{"compound": "Ag₂Sr(011) slab", "space_group": "Imma", "system": "SrAg-terminated, with Ag beneath", "method": "DFT (r2SCAN)", "WF [eV]": 2.61}
{"compound": "SnMgTb(101) slab", "space_group": "I4/mmm", "system": "Tb-terminated, with Sn beneath", "method": "DFT (r2SCAN)", "WF [eV]": 2.86}
{"compound": "Al₃Zr₃C₅(10-11) slab", "space_group": "P6₃/mmc", "system": "Zr-terminated, with Zr and C beneath", "method": "DFT (r2SCAN)", "WF [eV]": 3.90}
{"compound": "InSb₂Se₃(0001) slab", "space_group": "P-3m1", "system": "Se-terminated, with In beneath", "method": "r²SCAN+rVV10", "WF [eV]": 5.25}
{"compound": "Ni₂LuSi₂(001) slab", "space_group": "I4/mmm", "system": "Si-terminated, with 2 Ni beneath", "method": "DFT (r2SCAN)", "WF [eV]": 4.55}
{"compound": "Ta₄BaO₆(101) slab", "space_group": "P4/mmm", "system": "terminated by O (out of TaO₂), with TaO (out of TaO₂) and BaTa beneath", "method": "DFT (r2SCAN)", "WF [eV]": 3.30}
{"compound": "perovskite-type Rh₃LuB(111) slab", "system": "terminated by a half-occupied layer of B, with LuRh₃ beneath", "method": "DFT (r2SCAN)", "WF [eV]": 4.68}
{"compound": "In2SnBi2", "space_group": "C2/m", "system": "(010) surface, ending in In2SnBi2 over In2SnBi2", "method": "r²SCAN+rVV10", "WF [eV]": 4.00}